DFT results

At the one-shot HSE06 on r²SCAN+rVV10 orbitals and geometries level, a free-standing (001) film of 8 cation layers cut from monoclinic (P21/c) Hf0.5Zr0.5O2 (Hf and Zr in alternate planes, with 2 H2O taken up on each face per 27 Å² cell) (remark: this method missed its lab check; sensitive to the arrangement of H; the k-mesh can miss a band edge) shows an ionisation energy (from the bulk band edge, face with the higher vacuum level) of 7.21 eV and an ionisation energy (from the bulk band edge, face with the lower vacuum level) of 6.91 eV.
According to r²SCAN, a Ga atom (bonded to 5 O; 3.87 Å from the defect) at interstitial H (charge -1; as H on metal; nearest metals Ga at 1.5 Å, Ga at 2.5 Å, In at 2.5 Å, Ga at 3.0 Å and Ga at 3.2 Å) in amorphous In-Ga oxide (In:Ga = 1:5) (remark: such values missed their lab check; a learned potential made the glass; usually not the lowest form at this charge; includes a lasting rearrangement of the glass) has a quadrupole coupling C_Q of ⁷¹Ga of -21.9 MHz and a field-gradient asymmetry η of 0.80.
At the PBE0-D3(BJ)//ωB97X-D3(BJ) level, the Cl-loss channel forming ScCl2(PH3)⁻ in DEA to gaseous ScCl3(PH3) (remark: not checked against measurements; a ground state's spin is unsure) shows a thermochemical threshold energy at 0 K of 4.32 eV.
At the ωB97X-D3(BJ) level, the gas-phase reaction Ru(dmbd)(CO)2 + Si(OH)(NH2)3 → RuH(OSi(NH2)3)(dmbd)(CO)2 (second reactant: a molecular model of a silanol on nitride; surface modeled: silicon nitride; dmbd: 2,3-dimethylbutadiene) shows a Hirshfeld charge on the Ru in the first reactant of 0.30 e, a H-O distance (reacting bond in the second reactant) of 0.96 Å and a H-O Mayer bond order (reacting bond in the second reactant) of 0.94.
According to RPBE, an isolated Ru adatom at the A step of stepped Rh(111) (square microfacet) (remark: the same calculation in r2SCAN+rVV10 missed its lab check on metal adatoms; functionals disagree on its spin) has an adsorption energy at the step's foot, from the free atom (negative if bound) of -5.090 eV.
At the r²SCAN+rVV10 level, the reaction Ru(tmm)(CO)3 → C7H5O3Ru* + H* (by C-H scission; Ru(tmm)(CO)3 = tricarbonyl(trimethylenemethane)ruthenium) at a full inhibitor layer of methanesulfonic acid (bound by MeSO3H → CH3SO3* + ½ H2; 5.7 per nm²), less one molecule per cell, on clean ruthenium (0001) surface (slab cell with a surface area of 1.57 nm²) (remark: the inhibitors move aside, over an unknown barrier) shows a reacting C-H distance at the transition state of 1.75 Å, a reacting H-Ru distance at the transition state of 1.68 Å and a reacting C-Ru distance at the transition state of 2.06 Å.
According to rev-vdW-DF2//PBE0-D3(BJ), the gas-phase reaction Al(N(CH3)2)2Cp → AlH(N(CH3)2)Cp + CH3NCH2 (remark: not checked against measurements) has a reaction enthalpy at 298 K of 129.8 kJ/mol.
At the r²SCAN level, silicon-site iridium in 4H-silicon carbide (P6_3mc, #186) (lowest formation energy configuration for each q) (remark: not checked against measurements) shows a transition level above valence band (0/-1) of 2.02 eV, a pressure coefficient of the transition level's height above the valence band (0/-1) of 5 meV/GPa and a pressure coefficient of the transition level's depth below the conduction band (0/-1) of -3 meV/GPa.
According to scalar-relativistic r²SCAN, an isolated system of one neutral nitrogen atom and one neutral niobium atom (lowest-lying state found, taken as positive with the positive pole at Nb) has a dipole moment (0.45 Å apart) of 0.56 D, a dipole moment (0.5 Å apart) of 0.17 D, a dipole moment (0.6 Å apart) of -0.31 D, a dipole moment (0.7 Å apart) of 0.66 D, a dipole moment (0.8 Å apart) of 0.98 D and a dipole moment (0.9 Å apart) of 1.05 D.
According to HSE, a gallium monovacancy in IGZO (P2/m, #10) (Ga and Zn ordered in rows, charge 0, spin 1/2, about C1 symmetry, nucleus: O with 1 O at 1.32 Å and 1 In at 2.34 Å, part of the defect and with the most spin) (remark: the state is in doubt) has a principal ¹⁷O hyperfine value (smallest in size) of 37.3 MHz, a principal ¹⁷O hyperfine value (middle in size) of 40.2 MHz, a principal ¹⁷O hyperfine value (largest in size) of -232 MHz and a core-polarization part of the isotropic ¹⁷O hyperfine coupling of 74.4 MHz.
At the B2GP-PLYP-D3(BJ)//ωB97X-D3(BJ) level, the gas-phase dissociation LuS → Lu + S (remark: not checked against measurements; includes a large, rough spin-orbit shift; an atom's spin-orbit lowering may be too small) shows a bond dissociation energy at 0 K of 5.25 eV.
At the HSE level, silicon-site palladium in disilicon dinitride oxide (Cmc2_1, #36) (Δμ_i = 0 for all elements, relative to the elemental phases) (remark: a hybrid suits this metal reservoir poorly; not checked against measurements) shows a formation energy with Fermi level in mid gap of 8.25 eV, a most stable charge with Fermi level in mid gap of -1 e, a formation energy with Fermi level at valence band top (charge +1) of 9.08 eV, a formation energy with Fermi level at valence band top (charge 0) of 9.72 eV, a formation energy with Fermi level at valence band top (charge -1) of 11.55 eV and a formation energy with Fermi level at valence band top (charge -2) of 15.14 eV.
According to transition-state theory on rev-vdW-DF2//r²SCAN+rVV10, the etch step (*O)3SiF + Cl2(g) → (*O)2SiClF + *OCl (Cl2 breaking the Si-O back bond) on noncrystalline SiO2 surface with 4.1 OH per 100 Å² (attack on the 1.63 Å bond of the Si with pre-reaction bonds to F (1.58 Å) and O (1.60, 1.61, 1.63 Å), in a cell of 1.45 nm²) (remark: r2SCAN+rVV10 missed its lab check on barriers; a lower path may exist; one patch of a glass that a learned potential made; one site of one small amorphous model; the reference surface relaxed to a lower form; the surface is metastable, as it has a lower form) has a log10 of the rate of crossing the barrier in s⁻¹ (from the gas at 1 Torr, per free site, 25 °C) of -41.8, a log10 of the rate of crossing the barrier in s⁻¹ (from the gas at 1 Torr, per free site, 250 °C) of -22.7, a log10 of the rate of crossing the barrier in s⁻¹ (from the gas at 1 Torr, per free site, 600 °C) of -12.5, a log10 of the rate constant of crossing the barrier in s⁻¹ (from the adsorbed state, 25 °C) of -38.2, a log10 of the rate constant of crossing the barrier in s⁻¹ (from the adsorbed state, 250 °C) of -16.6 and a log10 of the rate constant of crossing the barrier in s⁻¹ (from the adsorbed state, 600 °C) of -5.1.
At the ωB97M-V level, the gas-phase reaction Se(NEt2)2 + NH3 → Se(NH2)(NEt2) + HNEt2 shows a magnitude of the transition state's imaginary frequency of 101 cm-1, a N-H distance in the transition state (breaking bond) of 1.650 Å, a Se-N distance in the transition state (breaking bond) of 1.977 Å, a N-H distance in the transition state (forming bond) of 1.071 Å and a Se-N distance in the transition state (forming bond) of 2.258 Å.
According to BEEF-vdW on rescaled rev-vdW-DF2 geometries, Br in place of one Al atom in the top plane of the Al/Sc-terminated Al3Sc(111) surface (Br relaxes off the site) (remark: the same calculation in rev-vdW-DF2 missed its lab check on pure metals; metastable, as the impurity lies lower away from the site) has a substitution energy (Br taken from gaseous HBr minus ½ H2, Al returned to solid Al) of -0.60 eV and a segregation energy (from the like site 4.9 Å deep, negative if this site is favored) of -2.58 eV.
According to scalar-relativistic ωB97M-V, a homonuclear pair of neutral neon atoms in isolation (head-on impact, CM-frame energies, lowest electronic state obtained) (remark: the same calculation in r2SCAN missed its lab check on noble gases' repulsion below 80 eV) has a distance of closest approach (at 1000 eV) of 0.3079 Å and a distance of closest approach (at 3000 eV) of 0.1763 Å.
At the rev-vdW-DF2 level, the dissociation of adsorbed Ta(CO)4 into adsorbed Ta(CO)3 and CO on the Al-terminated Al3Ta(110) surface (remark: this method missed its lab check) shows an activation barrier from the adsorbed reactant of 0.49 eV.
At the r²SCAN+rVV10 level, H2 adsorbed on Cu2O(100) with 5.6 bridging OH per nm² (a model of copper's native oxide), carrying the product of O-H* + Ru(PhEt)(Et-chd) → O-Ru(PhEt)(Et-chd·H)* (slab cell with a surface area of 1.43 nm²) (remark: not checked against measurements) shows a molecular adsorption energy (negative if bound) of -0.11 eV.
At the HISS level, (O2)_i in a-Ga2O3 (n-type limit with E_F at the CBM, vs. O2 gas) (remark: a learned potential made the glass; not checked against measurements, and a related check on crystals missed; without dispersion) shows a standard deviation over sites beside voids of the formation energy (charge 0) of 0.51 eV, a standard deviation over sites beside voids of the formation energy (charge -1) of 0.56 eV and a standard deviation over sites beside voids of the formation energy (charge -2) of 0.36 eV.
At the DD-PBE0 on r²SCAN geometries level, an added Na atom in a-Si:H (H content 10 at.%) (charge state q = +1, electron chemical potential at midgap, average over the cells' most stable sites) (remark: not checked against measurements; a learned potential made the glass; the glass settled further in some cells) shows a solution energy (against a free Na atom) of -1.88 eV.
According to transition-state theory on r²SCAN+rVV10, the reaction Si-O + H2O → Si-OH + H-O of one molecule with one Si-O bond in CaMgSi2O6 (amorphous) (single reaction site picked for a low TS: breaking bond 1.7 Å, first shell of attacked Si 5 O, first shell of leaving O 2 Si, angle at leaving atom 126°) (remark: not checked against measurements; a learned potential made the glass; other bonds change too; may be several orders of magnitude too high; the search is unsure in glasses with a metal; no tunnelling or back reaction) has a log10 of the rate per bond in s⁻¹ (in equilibrium with the gas at 1 bar, 25 °C) of 7.6.
According to LDA, Ti-substituted wurtzite Al0.67Sc0.33N (cation-site fraction 6.25%) with compensating cation vacancies (cation-site fraction 2.08%) (single-domain, fully relaxed Al28Sc16Ti3N48 supercell, one special quasi-random structure) (remark: the same calculation in r2SCAN+rVV10 missed its lab check) has a piezoelectric constant d33 of 76.2 pm/V, a piezoelectric constant d31 of -25.0 pm/V, a piezoelectric constant d15 of -1.2 pm/V and a piezoelectric constant d33,f of a clamped film (along c) of 26.23 pm/V.
According to DD-PBE0 + transition-state theory with r²SCAN prefactors, O vacancy in amorphous In–Ga–Zn–O with a cation ratio In:Ga:Zn of 1:1:4 (156-atom supercell, sample 1) (remark: a learned potential made the glass; not checked against measurements) has a log10 of the defect's diffusivity in cm²/s (charge +2, at 100 °C) of -24.7, a log10 of the defect's diffusivity in cm²/s (charge +2, at 200 °C) of -19.8, a log10 of the defect's diffusivity in cm²/s (charge +2, at 300 °C) of -16.6 and a log10 of the defect's diffusivity in cm²/s (charge +2, at 400 °C) of -14.4.
At the r²SCAN level, a C3≡Si• dangling bond near the SiO2/4H-SiC(1-100) interface (0.3 Å into the 4H-SiC from interface 1) (remark: one site in one model; the same calculation in HSE06 failed its lab check) shows an effective correlation energy U (charge 0) of 1.45 eV.
At the r²SCAN level, an O atom (bonded to 2 Ga and 1 Zn; 2.34 Å from the defect) at an O vacancy (charge +2; the missing O was bonded to 4 Zn; nearest metals Zn at 2.1 Å, Zn at 2.4 Å, Zn at 2.5 Å, Zn at 2.9 Å and Ga at 3.0 Å) in amorphous Ga-Zn oxide (Ga:Zn = 1:2) (remark: not checked against measurements; a learned potential made the glass; includes a lasting rearrangement of the glass; without the cell's charged background, about 0.2 eV higher per unit of positive charge; with the core hole its sign may differ) shows an initial-state O 1s binding-energy shift (relative to its element's mean in the defect-free film) of 0.16 eV and an initial-state O 1s binding-energy shift (relative to the same atom without the defect) of 0.39 eV.
At the rev-vdW-DF2 level, the dissociation of adsorbed SiH3F into adsorbed SiH3 and F on Si/Ti-terminated C54 TiSi2(131) (a < b < c setting) (remark: not checked against measurements) shows a reaction energy (each species adsorbed separately) of -1.03 eV.
According to r²SCAN+rVV10, the reaction GaCl(g) → GaCl* (adsorption of a growth species) on bare GaAs(111)B-(2×2) (lateral cell area of 1.66 nm²) (remark: not checked against measurements; a bond of the slab itself opens) has an adsorption energy (negative if bound) of -1.16 eV.
According to r²SCAN+rVV10, GaN(0001) with 75% of the surface Ga atoms terminated by OH and 25% by H2O, after replacement of 2.9 OH/nm² with Br (A = 1.05 nm² per surface cell) (remark: a rebuilt layer, which a real surface needn't reach; the polar slab has an unscreened field; the starting surface has a lower form) has a shift of the vacuum level from the unmodified surface (against the potential deep in the slab) of 0.47 eV.
According to transition-state theory on HSE06-D3(BJ)//r²SCAN+rVV10 with a ωB97M-V cluster correction, the reaction Ge2H6(g) → Ge2H5* + H* (dissociative adsorption) at two bonded surface atoms (bare Si and bare Si) on otherwise H-passivated Si(110) surface (lateral cell area of 1.25 nm²) (remark: r2SCAN+rVV10 missed its lab check on barriers) has a log10 of the rate of crossing the barrier in s⁻¹ (from the gas at 1 Torr, per free site, 400 °C) of 1.0, a log10 of the rate of crossing the barrier in s⁻¹ (from the gas at 1 Torr, per free site, 600 °C) of 1.2, a log10 of the rate of crossing the barrier in s⁻¹ (from the gas at 1 Torr, per free site, 800 °C) of 1.4, a log10 of the rate of crossing the barrier in s⁻¹ (from the gas at 1 Torr, per free site, 1000 °C) of 1.5, a log10 of the rate constant of crossing the barrier in s⁻¹ (from the adsorbed state, 400 °C) of 8.2 and a log10 of the rate constant of crossing the barrier in s⁻¹ (from the adsorbed state, 600 °C) of 9.2.
According to r²SCAN+rVV10, free-standing wz-ZnO(0001) (bulk space group P6_3mc, thickness of 10 cation layers) (clean surface) (remark: not checked against measurements; the relaxation didn't fully converge) has an effective coordination number in cation layer 1 (counted from the polarization's positive face) of 3.0, an effective coordination number in cation layer 2 (counted from the polarization's positive face) of 3.9, an effective coordination number in cation layer 3 (counted from the polarization's positive face) of 4.0, an effective coordination number in cation layer 4 (counted from the polarization's positive face) of 4.0, an effective coordination number in cation layer 5 (counted from the polarization's positive face) of 4.0 and an effective coordination number in cation layer 6 (counted from the polarization's positive face) of 4.0.
According to r²SCAN on r²SCAN+rVV10 geometries, 2H-MoS2 (P63/mmc) containing 2.3×10²¹ cm⁻³ substitutional Nb_Mo defects (12.5% of Mo sites) (layered crystal in bulk form, neutral dopant superlattice, r2SCAN+rVV10 cell parameters of the undoped host, SOC excluded) (remark: the same calculation in HSE06 missed its lab check) has an optical effective mass (undoped host with as many holes in rigid bands) of 0.963 m_e and a unscreened plasma energy (undoped host with as many holes in rigid bands) of 1.82 eV.
According to r²SCAN + dilute-defect thermodynamics, Ni5Al3 (Cmmm) (0.2 at.% excess Ni, with the a axis shorter than b) (remark: this method missed its lab check on diffusion in compounds) has an effective activation energy at 300 °C of diffusion by the Al vacancy, formation plus migration (along c) of 2.69 eV, an effective activation energy at 300 °C of diffusion by the Ni vacancy, formation plus migration (along c) of 3.17 eV, an effective activation energy at 300 °C of diffusion by the Al antisite-vacancy pair, formation plus migration (along c) of 4.05 eV and an effective activation energy at 300 °C of diffusion by the Ni interstitial, formation plus migration (along c) of 4.10 eV.